Formula	Symmetry	Method	Result
V₄InGeC₂	#187	r²SCAN	interband ε2 (0.5 eV) 68; interband ε2 (0.75 eV) 48; interband ε2 (1 eV) 35; interband ε2 (1.25 eV) 21; interband ε2 (1.5 eV) 19; interband ε2 (2 eV) 23
Hf4AuC2As	P-6m2	r²SCAN	interband ε2 (3 eV) 12; interband ε2 (5 eV) 9.2
LaYAgAu	#216	r²SCAN	interband ε2 (3 eV) 5.9; interband ε2 (5 eV) 8.4
Hf2W2C3	C2/m	r²SCAN	interband ε2 (3 eV) 16; interband ε2 (5 eV) 10
Y₄PTeSe₂	#10	r2SCAN+rVV10	interband ε2 (3 eV) 3.8; interband ε2 (5 eV) 8.5
Sr5Cu3	I4/mcm	r²SCAN	interband ε2 (0.5 eV) 68; interband ε2 (0.75 eV) 51; interband ε2 (1 eV) 37; interband ε2 (1.25 eV) 21; interband ε2 (1.5 eV) 15; interband ε2 (2 eV) 7.9
MnCoSi	#189	r²SCAN	interband ε2 (3 eV) 17; interband ε2 (5 eV) 7.0
SrPd4SnP2	P4/mmm	r²SCAN	interband ε2 (0.5 eV) 23; interband ε2 (0.75 eV) 25; interband ε2 (1 eV) 23; interband ε2 (1.25 eV) 32; interband ε2 (1.5 eV) 19; interband ε2 (2 eV) 9.8
Zr₅TaSi₄	#83	r²SCAN	interband ε2 (3 eV) 14; interband ε2 (5 eV) 11
Ti₂PtCu₂AuZn₂	#115	r²SCAN	interband ε2 (0.5 eV) 13; interband ε2 (0.75 eV) 25; interband ε2 (1 eV) 48; interband ε2 (1.25 eV) 30; interband ε2 (1.5 eV) 23; interband ε2 (2 eV) 18
Ti₄Pd₄Zn	#139	r²SCAN	interband ε2 (0.5 eV) 65; interband ε2 (0.75 eV) 59; interband ε2 (1 eV) 47; interband ε2 (1.25 eV) 31; interband ε2 (1.5 eV) 24; interband ε2 (2 eV) 23
Ba₅SrAs₄	#71	r2SCAN+rVV10	interband ε2 (3 eV) 7.9; interband ε2 (5 eV) 5.4